Computed values

At the DFT-r2SCAN level, the (0001) surface of BaSrCaMgSi2O8 [P3m1] shows a surface energy σ of 1.19 J m-2.

According to DFT-r2SCAN, the (100) surface of CdIn2Se2S2 [F-43m] has a surface energy σ of 0.39 J m-2.

According to DFT-r2SCAN, the (10-14) surface of Ca3SiO [R-3m] (remark: may be polar) has a surface energy σ of 0.97 J m-2.

According to DFT-r2SCAN, the (211) surface of Sc2Fe3Co [P4332] has a surface energy σ of 2.24 J m-2.

At the r2SCAN+rVV10 level, the (0001) surface of PdMo13S26 [P-1] shows a surface energy σ of 0.19 J m-2.

At the DFT-r2SCAN level, the (001) surface of Sr11Pb4Ti10O35 [I4] shows a surface energy σ of 0.48 J m-2.

According to DFT-r2SCAN, the (01-15) surface of SrAl2ThO6 [R32] has a surface energy σ of 1.36 J m-2.

At the DFT-r2SCAN level, the (100) surface of ScIn2F7 [Cm] shows a surface energy σ of 0.30 J m-2.

According to r2SCAN+rVV10, the (0001) surface of Ga38As33 [P31m] has a surface energy σ of 1.00 J m-2.

At the r2SCAN+rVV10 level, the (0001) surface of WTeSe [P63mc] shows a surface energy σ of 0.22 J m-2.

At the DFT-r2SCAN level, the (001) surface of Ti7WCu8P12 [Pm] shows a surface energy σ of 0.92 J m-2.

According to DFT-r2SCAN, the (0001) surface of Er6RuPd2 [P-62m] has a surface energy σ of 1.04 J m-2.

According to DFT-r2SCAN, the (10-11) surface of TlBa2NbO6 [R-3] (remark: may be polar) has a surface energy σ of 1.18 J m-2.

According to r2SCAN+rVV10, the (001) surface of Cs3YRu4Si2P2 [P4/mmm] (alternative termination) has a surface energy σ of 0.14 J m-2.

According to DFT-r2SCAN, the (102) surface of NbAg [P4/nmm] has a surface energy σ of 1.65 J m-2.

At the DFT-r2SCAN level, the (10-1) surface of Pt3Si [C2/m] shows a surface energy σ of 1.58 J m-2.

According to r2SCAN+rVV10, the (100) surface of HgBe2Te3 [Pmn2_1] has a surface energy σ of 0.35 J m-2.

According to DFT-r2SCAN, the (0001) surface of Al2W3N6 [P6322] (remark: may be polar) has a surface energy σ of 2.43 J m-2.

According to DFT-r2SCAN, the (10-14) surface of V5B12 [R-3m] has a surface energy σ of 3.08 J m-2.

At the DFT-r2SCAN level, the (001) surface of TiSi39C40 [Pm] (remark: may be polar) shows a surface energy σ of 3.95 J m-2.

At the r2SCAN+rVV10 level, the (100) surface of Zn4Be16Se19 [I-4] (remark: perhaps lowered by a distortion) shows a surface energy σ of 1.14 J m-2.

According to DFT-r2SCAN, the (10-14) surface of CaAl3 [R-3m] has a surface energy σ of 0.90 J m-2.

According to DFT-r2SCAN, the (10-10) surface of W3TeS5 [P31m] has a surface energy σ of 1.64 J m-2.

At the DFT-r2SCAN level, the (10-17) surface of Sc4SeS2 [R-3m] shows a surface energy σ of 0.72 J m-2.